Relaxed structures from a DFT study of F on O's site next to a vacancy of Si in Si2N2O (Cmc21)

They can include metastable forms, forms that only their symmetry keeps from distorting, and reference structures, such as a clean host or a free molecule. Many lattices were held, and may come from another functional. Learned potentials proposed many of the starting structures, and made any amorphous part.

A supercell with the defect (1 F, 32 N, 15 O and 31 Si atoms, charge -1, net moment 2 μB), relaxed in r2SCAN:
79
Lattice="8.8847 5.501 0 4.4423 -8.2515 4.8559 4.4423 2.7505 -9.7118" pbc="T T T"
Si 7.33 -0.81 -7.271
Si 6.002 1.93 -7.276
Si 11.77 1.949 -7.31
Si 10.437 4.65 -7.341
O 4.436 1.588 -7.029
O 8.875 4.309 -6.915
N 6.94 0.694 -6.521
N 10.856 0.686 -6.518
N 11.381 3.432 -6.536
N 15.279 3.443 -6.537
N 6.353 3.451 -6.539
N 10.825 6.165 -6.524
Si 6.02 -1.926 -4.859
Si 11.77 -1.896 -4.86
Si 10.454 0.832 -4.858
Si 16.204 0.81 -4.856
Si 5.998 3.585 -4.86
Si 11.753 3.577 -4.873
Si 10.464 6.316 -4.864
Si 7.309 0.833 -4.836
O 13.311 -1.459 -4.672
O 8.891 -4.329 -4.599
O 8.883 1.183 -4.622
O 13.331 3.907 -4.615
N 6.377 -3.447 -4.115
N 11.421 -3.423 -4.098
N 6.989 -0.711 -4.115
N 10.801 -0.682 -4.099
N 15.834 -0.697 -4.114
N 6.348 2.071 -4.115
N 11.384 2.072 -4.099
N 10.837 4.815 -4.095
Si 6.006 -3.594 -2.442
Si 11.781 -3.581 -2.414
Si 7.348 -0.862 -2.41
Si 16.183 -0.858 -2.442
Si 10.454 -0.842 -2.424
Si 6.007 1.939 -2.407
Si 11.746 1.925 -2.431
Si 10.45 4.675 -2.427
O 8.907 -1.254 -2.173
O 4.432 1.596 -2.165
O 13.316 1.583 -2.18
O 8.879 4.343 -2.19
N 7.033 0.707 -1.896
N 6.931 -4.835 -1.683
N 6.367 -2.085 -1.695
N 11.417 -2.057 -1.675
N 1.937 0.683 -1.668
N 10.818 0.681 -1.673
N 11.377 3.432 -1.669
N 6.348 3.461 -1.69
Si 7.302 -4.68 -0.011
Si 2.878 -1.903 -0.001
Si 6.002 -1.911 -0.024
Si 11.77 -1.928 0
Si 1.582 0.843 0.01
Si 10.523 0.835 0.007
Si 5.991 3.528 0.008
O 8.867 -4.324 0.243
O 4.442 -1.541 0.222
O 13.337 -1.597 0.271
F 9.018 1.222 0.3
N 6.36 -3.439 0.74
N 11.378 -3.431 0.75
N 7.031 -0.807 0.73
N 6.209 2.065 0.749
N 6.943 -6.187 0.754
N 1.937 -0.678 0.76
N 10.844 -0.678 0.754
N 11.452 2.075 0.754
Si 7.311 -6.326 2.433
Si 6.027 -3.559 2.433
Si 11.742 -3.582 2.43
Si 10.466 -0.823 2.429
O 4.455 -3.886 2.702
O 8.901 -1.15 2.687
N 6.928 -4.82 3.181
N 11.409 -2.056 3.175

A supercell with the defect (1 F, 32 N, 15 O and 31 Si atoms, charge -1, net moment 2 μB), relaxed in HSE06:
79
Lattice="8.8847 5.501 0 4.4423 -8.2515 4.8559 4.4423 2.7505 -9.7118" pbc="T T T"
Si 10.44 4.664 -7.35
Si 7.326 -0.805 -7.266
Si 6.003 1.935 -7.274
Si 11.767 1.951 -7.293
O 4.436 1.609 -7.041
O 8.876 4.331 -6.926
N 6.927 0.693 -6.515
N 10.866 0.683 -6.508
N 11.364 3.431 -6.531
N 15.287 3.442 -6.533
N 6.365 3.45 -6.534
N 10.839 6.165 -6.515
Si 6.019 -1.928 -4.859
Si 11.768 -1.896 -4.857
Si 10.453 0.831 -4.852
Si 16.201 0.808 -4.853
Si 5.998 3.587 -4.86
Si 11.747 3.578 -4.872
Si 10.468 6.315 -4.86
Si 7.303 0.835 -4.833
O 13.308 -1.471 -4.685
O 8.891 -4.346 -4.607
O 8.88 1.166 -4.629
O 13.329 3.888 -4.627
N 6.389 -3.441 -4.11
N 11.409 -3.417 -4.092
N 6.974 -0.706 -4.111
N 10.81 -0.677 -4.092
N 15.82 -0.69 -4.107
N 6.354 2.078 -4.112
N 11.369 2.077 -4.094
N 10.848 4.82 -4.087
Si 6.009 -3.594 -2.441
Si 11.781 -3.577 -2.413
Si 7.348 -0.867 -2.415
Si 16.18 -0.855 -2.441
Si 10.459 -0.839 -2.42
Si 11.744 1.93 -2.43
Si 6.002 1.954 -2.409
Si 10.45 4.678 -2.424
O 8.908 -1.236 -2.178
O 4.43 1.614 -2.173
O 13.316 1.606 -2.192
O 8.878 4.362 -2.2
N 7.021 0.706 -1.917
N 6.92 -4.837 -1.677
N 6.38 -2.09 -1.688
N 11.406 -2.059 -1.668
N 1.947 0.681 -1.661
N 10.835 0.679 -1.668
N 11.365 3.431 -1.662
N 6.356 3.462 -1.682
Si 7.299 -4.683 -0.008
Si 2.875 -1.902 0.002
Si 5.999 -1.926 -0.022
Si 11.771 -1.93 0.003
Si 1.583 0.844 0.014
Si 10.534 0.834 0.009
Si 5.991 3.52 0.021
O 8.866 -4.337 0.232
O 4.443 -1.553 0.214
O 13.339 -1.612 0.265
F 9.025 1.201 0.285
N 6.37 -3.438 0.748
N 7.024 -0.812 0.739
N 6.237 2.064 0.749
N 6.933 -6.183 0.762
N 11.367 -3.425 0.756
N 1.949 -0.672 0.766
N 10.86 -0.673 0.759
N 11.444 2.082 0.761
Si 7.306 -6.323 2.436
Si 6.028 -3.558 2.438
Si 11.738 -3.578 2.434
Si 10.47 -0.82 2.43
O 4.453 -3.864 2.695
O 8.901 -1.133 2.671
N 6.913 -4.823 3.188
N 11.399 -2.056 3.18

A supercell with the defect (1 F, 32 N, 15 O and 31 Si atoms, charge -1, net moment 2 μB), relaxed in PBEsol:
79
Lattice="8.8847 5.501 0 4.4423 -8.2515 4.8559 4.4423 2.7505 -9.7118" pbc="T T T"
Si 7.34 -0.819 -7.276
Si 6.003 1.919 -7.28
Si 10.425 4.636 -7.33
O 4.438 1.547 -7.013
O 8.869 4.281 -6.898
N 11.405 3.437 -6.557
N 6.959 0.693 -6.528
N 10.847 0.694 -6.541
N 6.338 3.448 -6.544
N 15.27 3.442 -6.546
N 10.807 6.163 -6.541
Si 6.022 -1.925 -4.862
Si 11.771 -1.895 -4.863
Si 10.456 0.84 -4.875
Si 16.21 0.813 -4.863
Si 5.996 3.58 -4.855
Si 11.765 3.58 -4.882
Si 10.458 6.321 -4.868
Si 7.317 0.831 -4.835
O 8.893 -4.302 -4.582
O 13.315 -1.44 -4.631
O 8.889 1.216 -4.612
O 13.336 3.941 -4.602
N 11.431 -3.427 -4.105
N 7.011 -0.721 -4.124
N 10.791 -0.68 -4.113
N 15.861 -0.712 -4.128
N 15.241 2.042 -4.128
N 6.342 2.06 -4.111
N 11.402 2.069 -4.113
N 10.823 4.81 -4.11
Si 5.997 -3.599 -2.446
Si 11.775 -3.585 -2.416
Si 7.348 -0.854 -2.403
Si 16.191 -0.862 -2.445
Si 10.44 -0.846 -2.432
Si 6.024 1.899 -2.391
Si 11.748 1.915 -2.437
Si 10.452 4.667 -2.434
O 8.904 -1.305 -2.173
O 13.312 1.533 -2.166
O 8.884 4.305 -2.175
O 4.441 1.551 -2.147
N 7.071 0.704 -1.847
N 6.948 -4.835 -1.696
N 6.344 -2.083 -1.711
N 11.431 -2.051 -1.688
N 1.924 0.685 -1.68
N 10.784 0.687 -1.682
N 11.398 3.433 -1.68
N 6.339 3.455 -1.698
Si 7.306 -4.675 -0.016
Si 2.892 -1.902 -0.005
Si 6.016 -1.889 -0.027
Si 11.769 -1.92 -0.005
Si 1.58 0.843 0.004
Si 10.499 0.844 0.006
Si 5.987 3.548 -0.009
O 4.448 -1.516 0.244
O 8.869 -4.301 0.263
O 13.335 -1.564 0.286
F 8.998 1.26 0.338
N 6.961 -6.193 0.743
N 6.341 -3.445 0.723
N 11.395 -3.435 0.74
N 7.06 -0.79 0.695
N 1.924 -0.684 0.75
N 10.819 -0.681 0.742
N 6.08 2.034 0.717
N 11.465 2.07 0.744
Si 7.327 -6.335 2.427
Si 6.028 -3.564 2.422
Si 11.752 -3.592 2.423
Si 7.337 -0.806 2.361
Si 10.461 -0.831 2.426
O 4.462 -3.925 2.718
O 8.901 -1.176 2.715
N 6.956 -4.817 3.169
N 11.426 -2.059 3.163

A supercell with the defect (1 F, 32 N, 15 O and 31 Si atoms, charge -1, net moment 2 μB), relaxed in RPBE:
79
Lattice="8.8847 5.501 0 4.4423 -8.2515 4.8559 4.4423 2.7505 -9.7118" pbc="T T T"
Si 7.347 -0.831 -7.278
Si 5.998 1.909 -7.282
Si 10.419 4.628 -7.337
O 4.438 1.497 -6.997
O 8.868 4.235 -6.893
N 10.815 0.694 -6.55
N 11.428 3.44 -6.573
N 15.24 3.446 -6.557
N 6.313 3.452 -6.551
N 6.986 0.696 -6.539
N 10.782 6.167 -6.55
Si 6.013 -1.915 -4.865
Si 11.775 -1.888 -4.862
Si 10.447 0.847 -4.876
Si 16.213 0.822 -4.864
Si 5.989 3.589 -4.855
Si 11.767 3.588 -4.888
Si 10.448 6.329 -4.869
Si 7.322 0.839 -4.838
O 8.89 -4.256 -4.567
O 13.314 -1.398 -4.611
O 8.887 1.265 -4.595
O 13.332 3.991 -4.59
N 11.449 -3.431 -4.113
N 7.031 -0.724 -4.134
N 10.765 -0.686 -4.121
N 15.885 -0.717 -4.136
N 15.215 2.039 -4.136
N 6.318 2.056 -4.119
N 11.426 2.064 -4.124
N 10.792 4.803 -4.12
Si 5.99 -3.606 -2.446
Si 11.778 -3.594 -2.417
Si 7.348 -0.86 -2.406
Si 10.429 -0.854 -2.432
Si 16.197 -0.87 -2.445
Si 6.022 1.888 -2.391
Si 11.753 1.905 -2.439
Si 10.444 4.656 -2.435
O 8.899 -1.348 -2.158
O 13.311 1.483 -2.152
O 8.882 4.253 -2.157
O 4.444 1.492 -2.132
N 7.108 0.715 -1.854
N 6.972 -4.83 -1.704
N 6.314 -2.075 -1.718
N 11.45 -2.046 -1.696
N 1.899 0.688 -1.689
N 10.755 0.693 -1.691
N 11.426 3.437 -1.689
N 6.313 3.458 -1.706
Si 7.31 -4.669 -0.016
Si 2.903 -1.892 -0.006
Si 6.013 -1.884 -0.023
Si 11.769 -1.908 -0.006
Si 1.571 0.85 0.003
Si 10.487 0.86 0.003
Si 5.98 3.556 -0.008
O 8.867 -4.253 0.28
O 4.452 -1.46 0.266
O 13.33 -1.512 0.299
F 8.998 1.341 0.349
N 6.987 -6.201 0.735
N 6.31 -3.456 0.716
N 11.416 -3.437 0.732
N 7.101 -0.809 0.682
N 1.9 -0.69 0.74
N 10.783 -0.68 0.731
N 6.053 2.027 0.703
N 11.498 2.063 0.733
Si 7.336 -6.348 2.426
Si 6.02 -3.579 2.422
Si 11.756 -3.601 2.423
Si 7.34 -0.822 2.36
Si 10.45 -0.84 2.424
O 4.46 -3.984 2.739
O 8.898 -1.23 2.736
N 6.986 -4.816 3.16
N 11.449 -2.055 3.154
